Computed values

Hf3 O1 Zn1 (Cmcm, orthorhombic), (110)-oriented surface, 9.6 Å thick layer by vdW-DF-C09 (remark: doubtful: it includes the strain energy of another functional's geometry) -> surface energy per unit area 2.5 J/m^2
C5 Hf6 (R3̄m, rhombohedral), Nb replacing Hf (site 2 of 3), on 1 of 18 sublattice sites by PBEsol -> lattice constant a 3.596 Å, c-axis lattice parameter 41.41 Å, average of the 4 shortest interatomic distances from the doping site 2.181 Å, atomic volume change ΔΩ/Ω0 -0.764 %
Al4 Cr1 (I4/m, tetragonal) by LDA -> density of states within about 0.2 eV of the Fermi energy 0.561 states/eV per atom, spin polarisation near the Fermi level -6.80 %, highest spin magnetic moment among all atomic sites 0.310 μ_B
Cu2SiS3 (Cmc21) by HSE06 -> lattice constant a 6.424 Å, cell length b 11.01 Å, c-axis lattice parameter 6.059 Å [expt.: a = 3.684, c = 6.004 Å (high-temperature form, 298 K, on the paper's own axes)]
Pd7 Sn1 Te8 (P3m1, trigonal), near pair by r2SCAN -> shortest Sn–Sn distance 3.318 Å
Ca3 N6 W2, (101) surface slab, thickness t ≈ 8 Å (ordered-cell indices) by HSE06 -> calculated bandgap energy 1.8 eV
Bi1 Hf1 Te1 (R3̄m, rhombohedral), 2D sheet, 1 layer thick by MACE-MPA-0 (machine-learned potential) (remark: doubtful: it includes the strain energy of another functional's geometry) -> formation energy from the elements -0.4 eV per atom
Mo2 Si8 V1 W1 (Cmm2, orthorhombic), (010)-oriented surface, 7.8 Å thick layer by HISS+SOC -> density of states within about 0.2 eV of the Fermi energy 0.308 states/eV per atom
Al1 F4 Na1 (Cmcm, orthorhombic), (110)-oriented surface, 10.6 Å thick layer by vdW-DF-cx -> ionisation energy 7.9 eV
Fe3 S4 Tl2 (C2/m, monoclinic), neutral vacancy on the Fe sublattice (site 1 of 2), 36-atom supercell by r2SCAN -> density of states within about 0.4 eV of the Fermi energy 0.440 states/eV per atom, spin polarisation near the Fermi level 10.02 %, total spin magnetic moment of the cell 39.99 μ_B, highest spin magnetic moment among all atomic sites 3.335 μ_B
Ag5 Al3, (100) surface slab, approximately 9 Å in thickness, {103}-oriented in the parent tetragonal frame, copper in place of the outermost silver by rMS-RPBEl -> density of states within about 0.2 eV of the Fermi energy 0.321 states/eV per atom
Sn1 Ta3 V4 (P4/mmm, tetragonal), neutral Sn on the vanadium site, 32-atom simulation cell, with respect to the elemental phases by r2SCAN -> formation energy 1.1 eV
Nb1 Se5, Te replacing Se (next to 1 Nb and 2 Se) in a sheet, on 1 of 30 sublattice sites by HSEsol (remark: doubtful) -> workfunction 4.4 eV
CaPb2Te3 (Immm), (010) surface, 12.8 Å film by r2SCAN+rVV10 -> ionisation energy 4.7 eV
chalcopyrite MgSiP₂, Re replacing Mg, x_Re = 25% by LDA (remark: doubtful) -> total spin magnetic moment of the cell 0.001 μ_B, highest spin magnetic moment among all atomic sites 0.000 μ_B
Ba1 In1 Pt2 (P6₃/mmc, hexagonal), (101̄0)-oriented surface, 12.0 Å thick layer by r2SCAN -> surface energy per unit area 1.2 J/m^2